{"compound": "zinc-blende AlAs", "space_group": "F-43m", "measured": "shear modulus 44 GPa, Young's modulus 116 GPa, C11 120.5 GPa (cubic, 298 K), C12 57 GPa (zincblende, 298 K), C44 59.9 GPa (zinc blende, 77 K), Poisson's ratio 0.27", "method": "PBEsol", "isotropic shear modulus μ (Hill approximation) [GPa]": 39.32, "modulus of elasticity (Hill average) [GPa]": 99.87, "stiffness matrix element C11 [GPa]": 107.9, "stiffness matrix element C12 [GPa]": 54.60, "stiffness matrix element C44 [GPa]": 51.01, "Hill-averaged Poisson ratio": 0.270}
{"compound": "hexagonal Pt2Si3", "space_group": "P6_3/mmc, no. 194", "method": "r2SCAN", "electronic density of states near the Fermi level (within about 0.2 eV) [states/eV per atom]": 0.251}
{"compound": "orthorhombic Mo2WSi6", "space_group": "C222, no. 21", "method": "PBEsol", "mean atomic volume [Å3/atom]": 13.2}
{"compound": "Sb4Se3Te3", "space_group": "Pmn21", "system": "sheet, 1 layer", "method": "LDA", "EA [eV]": 4.37}
{"compound": "hexagonal Sn3Zn2O8", "space_group": "P6_3mc, no. 186", "system": "point defect Bi_Zn (6-fold site), on 1 of 4 sublattice sites", "method": "MACE-MPA-0 (machine-learned potential)", "substitution energy [eV]": 0.69}
{"compound": "orthorhombic VHf3N4", "space_group": "Cmmm, no. 65", "method": "MACE-MPA-0 (machine-learned potential)", "mean atomic volume [Å3/atom]": 11.1}
{"compound": "NiAuCu2In2", "space_group": "P3m1", "system": "(11-20) surface, 4.4 Å film", "method": "LDA", "workfunction [eV]": 4.59}
{"compound": "hexagonal VTaN2", "space_group": "P-6m2, no. 187", "system": "point defect v_Ta⁰, 36-atom cell, chemical potentials of the pure elements", "method": "revTPSS", "remark": "doubtful: it includes the strain energy of another functional's geometry", "defect formation enthalpy ΔH_f [eV]": 3.53}
{"compound": "BaAsBr", "space_group": "Cc", "system": "(010) surface, 9.8 Å film", "method": "PBEsol", "remark": "doubtful: the cells may differ in a second way, such as a distortion that only some of them made, so their differences needn't come from the stated change", "ionisation energy [eV]": 3.56}
{"compound": "monoclinic ordered Sc0.8Al0.2N", "space_group": "C2/m, no. 12", "system": "point defect V_Sc⁰ (site 1 of 2), 30-atom cell, chemical potentials of the pure elements", "method": "PBEsol", "defect formation enthalpy ΔH_f [eV]": 9.35}
{"compound": "orthorhombic RuNiCo2Si8", "space_group": "Pmm2, no. 25", "method": "PBE", "formation energy from the elements [eV/atom]": -0.40}
{"compound": "monoclinic SnGe2N4", "space_group": "Pm, no. 6", "method": "PBEsol", "K_0 [GPa]": 119}
{"compound": "monoclinic Si2CO6", "space_group": "C2, no. 5", "system": "point defect Sb_Si, dopant: Sb, 12.5%", "method": "r2SCAN", "calculated max. energy gap near E_F [eV]": 3.710, "calculated energy gap between occupied and unoccupied states [eV]": 1.060}
{"compound": "GaAl6P7", "space_group": "Cm", "system": "Hg substituting for Al (site 3 of 6), 1 in 18", "method": "r2SCAN", "substitution energy [eV]": 2.83}
{"compound": "ferroelectric lithium metatantalate", "space_group": "R3c, no. 161", "measured": "band gap 4.7 eV", "method": "HSE06@PBE", "calculated max. energy gap near E_F [eV]": 5.602, "calculated energy gap between occupied and unoccupied states [eV]": 5.602}
{"compound": "Ga2Al2As3Sb", "space_group": "Pmm2", "system": "Te substituting for Sb, 1 in 4", "method": "PET-OMat-S (machine-learned potential)", "substitution energy [eV]": -0.29}